Calculated properties

crystal & case & theory & remark & result \\
\hline
W segregated to a substitutional site at the Σ5 (310)[001] STGB in fcc Cu & 40-site bicrystal, 3.6 Å wide at its narrowest, GBs every 12 Å, one W atom per 0.20 nm² of GB, strained along the GB normal at 0 K with lateral lattice constants fixed, ε = 0 at the pristine bicrystal length, positive = tensile & DFT-PBEsol & not fully relaxed & normal stress (at 23.25% strain) 14.9 GPa; normal stress (at 24% strain) 15.8 GPa \\
a perfect crystal of CsCl-type NiAl & pulled normal to (112) at 0 K with the lateral lattice held and no shear, in its smallest cell, which allows no slip, tension positive & RPBE & - & normal stress (at 18% strain) 22.7 GPa; normal stress (at 21% strain) 23.4 GPa; normal stress (at 24% strain) 23.6 GPa; normal stress (at 24.75% strain) 23.6 GPa; normal stress (at 25.5% strain) 23.6 GPa; normal stress (at 27% strain) 23.5 GPa \\
(101)[010] symmetric tilt grain boundary in C11b MoSi2 & 0 K tensile test along the boundary normal without Poisson contraction, 30-site bicrystal, smallest width 3.2 Å, boundary separation 15 Å, cutoff energy 450 eV, strain referenced to the pristine bicrystal length, tensile positive & DFT (r2SCAN) & not fully relaxed & normal stress (at 17.25% strain) 26.7 GPa; normal stress (at 18% strain) 28.0 GPa \\